compound & system & functional & remark & result \\
\hline
amorphous SiO$_2$ surface bearing 4.1 OH groups per nm² & reaction SiMe3(NHSiMe3) → hmds* + H* (by N-H scission, opening one of the surface's Si-O bonds; SiMe3(NHSiMe3) = hexamethyldisilazane), A = 1.45 nm² per cell & rev-vdW-DF2//r2SCAN+rVV10 & r2SCAN+rVV10 missed its lab check on barriers; one patch of a glass that a learned potential made; the adsorbed and transition states count from slightly different forms of the surface; the slab has a lower form & activation energy E$_a$ referenced to the adsorbed state 1.20 eV \\
chlorine-terminated Si(001)-2×1 surface & reaction H2(g) + Cl* → H* + HCl(g) (exchange with a surface group; the two bonds swap partners) at a surface Si atom, A = 2.36 nm² per surface cell & r2SCAN+rVV10 & not checked against measurements & E$_a$ (relative to the adsorbed state) 1.99 eV; E$_{TS}$ relative to separated reactants 1.96 eV; energy barrier of the reverse surface reaction, from adsorbed products 1.32 eV \\